DFT results

one-shot HSE06 on r2SCAN+rVV10 orbitals and geometries gives an isolated slab with 6 metal-atom layers built from bulk ferroelectric Pca21 ZrO2 in the (111) orientation (polar axis c, with 1 × (OH⁻ added on the positive face and H⁺ added on the negative face), doped with 1 Si for Zr per 46 Å² cell, dopants in the middle layers) (remark: not checked against measurements; sensitive to the arrangement of H; the k-mesh can miss a band edge) an ionization energy (IE) of the surface toward which the polarization points of 7.31 eV, an IP (P⁻ surface) of 6.54 eV, an electron affinity E_vac − EC on the side with positive bound polarization charge of 2.16 eV, a χ (P⁻ surface) of 1.40 eV and a computed energy band gap (counting any surface states) of 5.14 eV.
r2SCAN meta-GGA gives aluminum and tungsten co-doped HfO2, antipolar orthorhombic phase (Pbca), at 6.25% and 3.12% of cation sites, respectively (cell and ions relaxed to zero stress, single Hf29Al2WO64 SQS cell) (remark: not checked against measurements) a minimum pseudocubic lattice parameter of 4.977 Å, a bpc (apc ≤ bpc ≤ cpc) of 5.045 Å and a longest pseudocubic lattice constant of 5.200 Å.
HISS gives Be on Si's site next to Mg on Si's site in 4H-SiC (P63mc) (on the hexagonal site of Si and the hexagonal site of Si, net spin 1 μB at charge -1 and 0 μB at charge -2, in a metastable form at charge -2) (remark: the spin is unsure; from an extrapolated curve; such barriers missed their lab check, and real ones can be far lower) a classical barrier for electron capture at charge state -1 (configuration-coordinate diagram) of 1.53 eV and a ΔEb for hole capture, q = -2 (classical, from potential energy curves along the configuration coordinate) of 0.62 eV.
r2SCAN meta-GGA gives a Sb dopant on a Si site in sinoite (Si2N2O) (total magnetization (μB): 1 for q = -2, 0 for q = -3, metastable minimum for q = -3) (remark: one charge is never the lowest (negative U); the same atoms are lower as another defect; such energies were too low in their lab check) an optical ionization energy (vertical) for electron detrapping from charge -3 of 1.91 eV and a vertical emission energy for radiative hole capture at charge state -3 of 3.72 eV.
r2SCAN meta-GGA gives one additional Co atom in an amorphous SiO2 network carrying one OH group per six Si atoms (charge state +2, averaged over the lowest-energy site in each cell) (remark: the glass is a bond-switching model) a Bader charge of Co of 1.45 e and a total spin moment M_tot of 3 Bohr magnetons.
r2SCAN on r2SCAN+rVV10 geometries gives the reaction Si-O + HBr → Si-Br + H-O of one molecule with one Si-O bond in amorphous Si36O75H6 cell representing SiO2 with one OH per six silicon atoms (for one representative 1.61 Å Si–O bond, attacked Si coordinated by 4 O, leaving O by 2 Si, Si–O–Si angle 156°) (remark: the same calculation in r2SCAN+rVV10 missed its lab check on reaction energies; the glass is a bond-switching model) a net reaction energy E_rxn (reference: molecule in vacuum and empty glass matrix, negative values favorable) of 1.40 eV.
transition-state theory on r2SCAN+rVV10 gives the reaction Ta-N-H* + TaCl5 → Ta-N-TaCl4* + HCl (next cycle's ligand exchange; following N-H* + TaCl5 → N-TaCl4* + HCl and then N-TaCl4* + NH3 → N-TaCl3(NH2)* + HCl and then N-TaCl3(NH2)* + NH3 → N-TaCl2(NH2)2* + HCl and then N-TaCl2(NH2)2* + NH3 → N-TaCl(NH2)3* + HCl and then N-TaCl(NH2)3* + NH3 → N-Ta(NH2)4* + HCl; the grafted Ta is bonded to one NH of the surface) on β-Si3N4(0001) with NH2 at 6.0 × 10¹⁴ cm⁻² and NH at 6.0 × 10¹⁴ cm⁻² (cell area 1.50 nm²) (remark: this method missed its lab check on barriers; a lower path may exist; the products lie above the transition state; the saddle may be that of another motion) a lg(k/s⁻¹) for passage over the barrier from the adsorbed state at 100 °C of 5.3, a lg(k/s⁻¹) for passage over the barrier from the adsorbed state at 200 °C of 7.0, a lg(k/s⁻¹) for passage over the barrier from the adsorbed state at 300 °C of 8.2 and a lg(k/s⁻¹) for passage over the barrier from the adsorbed state at 400 °C of 9.0.
LAK on r2SCAN geometries predicts that an O atom (bonded to 1 In, 1 Ga and 1 Zn; 3.51 Å from the defect) at an O vacancy (charge +2; the missing O was bonded to 1 In and 2 Ga; nearest metals Ga at 1.9 Å, Ga at 2.1 Å, In at 2.1 Å, In at 3.3 Å and Ga at 3.5 Å) in a-In–Ga–Zn–O with cation ratio In:Ga:Zn = 3:2:1 (remark: such values missed their lab check; a learned potential made the glass; includes a lasting rearrangement of the glass) has a nuclear quadrupole coupling constant C_Q of ¹⁷O of 3.10 MHz.
r2SCAN with half a core hole predicts that an O atom (neighbours Ga at 1.86 Å (which has 4 O), Zn at 2.02 Å (4 O), In at 2.24 Å (5 O), In at 2.43 Å (6 O); 2.14 Å from the defect) at an O vacancy (charge +2; the missing O was bonded to 2 In and 1 Ga; nearest metals In at 2.0 Å, Ga at 2.1 Å, In at 2.7 Å, Zn at 3.1 Å and Ga at 3.1 Å) in amorphous In-Ga-Zn oxide (In:Ga:Zn = 4:1:1) (remark: such values missed their lab check; a learned potential made the glass) has a ΔE_onset (O K-edge XAS, relative to the same atom without the defect) of 0.10 eV and a centre-of-gravity shift of the O K-edge absorption spectrum with respect to the same atom in the defect-free cell of -0.47 eV.
HSE06 on r2SCAN geometries gives an O atom (bonded to 1 Ga and 2 Zn; 3.56 Å from the defect) at interstitial H (charge -1; as a hydroxyl; nearest metals Zn at 2.4 Å, Zn at 2.4 Å, Zn at 2.4 Å, Ga at 2.6 Å and In at 2.7 Å) in amorphous In-Ga-Zn oxide (In:Ga:Zn = 1:3:2) (remark: such values missed their lab check; a learned potential made the glass; metals trap two of the electrons, and in HSE06 such forms are almost never as stable as charge +1; includes a lasting rearrangement of the glass) a nuclear quadrupole coupling constant C_Q of ¹⁷O of 5.02 MHz.
RPBE ΔSCF on r2SCAN+rVV10 geometries predicts that a C atom (bonded to H and 2 C, and to 3 Mo of the surface; one of 2 alike) of intact adsorbed Mo(C6H6)2 on clean Mo(110) (coverage = 0.89/nm2) (remark: its lab check passed, but had no case like this; partly dissociated, with a bond stretched by over 18%) has a C 1s binding energy (referenced to the Fermi level, calibrated to one measured line) of 284.47 eV.
r2SCAN meta-GGA gives Ca on Zr's site next to Si on Zr's site in monoclinic ZrO2 (P21/c) (charge -2) a partial charge q from Bader analysis of one O atom 3.0 Å away from the defect center, the higher in signed value of 2 types there of -1.35 e, a QTAIM charge of a single O atom 3.1 Å away from the defect centre of -1.30 e, a QTAIM charge of a single O atom 3.5 Å away from the defect centre of -1.35 e, an average Bader charge of 2 O atoms 3.8 Å from the defect center of -1.31 e, a QTAIM charge of a single Zr atom 3.8 Å away from the defect centre of 2.63 e and a net Bader charge of one oxygen atom located 3.9 Å from the center of the defect, for the lower-valued of 2 kinds of site there of -1.36 e.
HSE06 hybrid DFT predicts that Sc on Hf's site next to W on Hf's site in monoclinic HfO2 (P21/c) (charge +2, spin 1/2, about C1 symmetry, nucleus: W with 7 O at 1.85 to 2.25 Å, part of the defect, 3.66 Å from the atom with the most spin) (remark: transition-metal guests' couplings missed their lab check; the isotropic part lacks core polarization; in a test radical the isotropic part was over 25% off the all-electron value) has an axial hyperfine parameter b for ¹⁸³W (with A∥ = a + 2b) of 0.12 MHz.
HSE06-D3(BJ)//r2SCAN+rVV10 gives the reaction PH3(g) + Cl* → PH2* + HCl(g) (exchange with a surface group; the molecule's H atom bonds to the surface group's Cl atom, and the rest of the molecule stays on the surface) at a surface In atom on otherwise uncovered (110) surface of InAs (H on an adjacent As, 1.57 nm² surface cell) (remark: not checked against measurements; no saddle was found; the barrier may be largely the molecule's release from another site) an activation barrier relative to the adsorbed state of 1.97 eV.
HSE06 hybrid DFT predicts that N on O's site next to N on O's site in hexagonal La2O3 (P-3m1) (charge +3, spin 1/2, on the O site with 4 La at a mean 2.39 Å and the O site with 4 La at a mean 2.39 Å, about Ci symmetry, nucleus: O with 4 La at 2.37 to 2.45 Å, 2.86 Å from the atom with the most spin, mean of 2 alike) has an isotropic ¹⁷O HFCC of -3.01 MHz, a ¹⁷O dipolar hyperfine coupling T (A∥ = a_iso + 2T) of -1.83 MHz, a quadrupolar coupling constant χ of oxygen-17 of -0.52 MHz, a quadrupole asymmetry parameter of 0.68, a Voronoi spin population of the atom of 0.012 electrons and an atomic p spin population ρp (PAW sphere) of 0.008 electrons.
r2SCAN+rVV10 gives pyridine adsorbed on fluorinated wurtzite ZnO(0001), with 5.6 bridging F per nm² (molecularly adsorbed at 0.92 per nm²) (remark: not checked against measurements; the slab has an unscreened polarization field; a bond of the surface opens) a ΔE_ads (negative means binding) of -1.57 eV.
RPBE gives diffusion of the Ti vacancy along the coherent interface of C54 TiSi2(001) with O-terminated α-quartz SiO2(0001) (matched at 1:1 surface cells, rotated by 0.1°, SiO2 strained by -2.9% and -3.4%, with a the shortest axis and c the longest) (remark: the same calculation in r2SCAN missed its lab check; an idealized interface) a segregation energy relative to the same defect in bulk TiSi2 (negative = favourable) of -2.10 eV.
ωB97X-D3(BJ) gives gaseous TaCl4(hfac) (name: tetrachloro(hexafluoroacetylacetonato)tantalum) a zero point energy (ZPE) of 2.004 eV.
HSE06 hybrid DFT gives the complex formed by a Ga dopant on a Ge site and an O vacancy in rutile GeO2 (#136) (charge 0, spin 1/2, about Cs symmetry, nucleus: Ge with 5 O at 1.86 to 1.93 Å, with the most spin) (remark: this charge is never the stable one; the isotropic part lacks core polarization) an isotropic ⁷³Ge hyperfine constant of -435 MHz and a b(⁷³Ge) (hyperfine tensor with A∥ = a + 2b) of -11.9 MHz.
RPBE on rescaled r2SCAN geometries gives C trapped at a vacancy of N in TiAlN2 (I41/amd) (C next to 3 Al and 3 Ti) (remark: not checked against measurements) a binding energy Eb between the vacancy and the C interstitial (zero-point vibrations omitted, positive if binding is favourable) of 5.93 eV and a zero-point-corrected vacancy binding energy E_bind of interstitial C (ZPE from r2SCAN, positive when binding is favorable) of 5.95 eV.
r2SCAN with HSE06 band edges predicts that the Co interstitial in cubic Sc2O3 (remark: a lower state may be missing; such peaks were too low in GaN) has an Eem (radiative e⁻ capture, initial charge +2) of 2.47 eV.
RPBE predicts that Ni3Al (#221) (L1_2 phase, under uniaxial tensile stress along [111]) (remark: the same calculation in PBEsol missed its lab check; in PBEsol an instability sets in before the peak) has an ideal strength in tension (first peak of the true stress vs. strain curve) of 29.9 GPa.
r2SCAN+rVV10 gives the reaction SiCl3* + H* → SiCl2* + HCl(g) (elimination from an adsorbed fragment; the group's Cl leaves with the other site's H, and its Si atom bonds to that site) at neighbouring atoms of two dimers in one row (Ge-SiCl3 and Ge-H) on otherwise H-covered Ge(001)-2×1 (2.56 nm² cell) a R(Cl-H) in the transition-state geometry, new bond of 1.41 Å, a R(Si-Ge) in the transition-state geometry, new bond of 3.18 Å, a d(Si–Cl) at the TS (bond cleaved) of 2.71 Å, a d(Ge–H) at the TS (bond cleaved) of 2.05 Å and a lower bound on ν_imag at the transition state of 305 cm⁻¹.
LAK on r2SCAN geometries predicts that a Ga atom (bonded to 6 O at 1.88 to 2.04 Å) in a-In–Ga–Zn–O with cation ratio In:Ga:Zn = 1:4:1 (defect-free quenched configuration #3) (remark: such values missed their lab check; a learned potential made the glass; the sign means little, as η is near 1) has a ⁷¹Ga quadrupolar coupling constant C_Q of 11.1 MHz.